Simulation summary

In6RhPt7Sc2 (Pm) | HSE06 (remark: doubtful: the cell and its end members may not have kept one structure) | energy of mixing from ScRh4In3 and ScPt4In3 in the R-3m structure: 8.429 meV/atom